compound & method & calculated band gap by G0W0 [eV] \\
\hline
chalcopyrite MgSnAs2 & G0W0@r2SCAN & 1.49 \\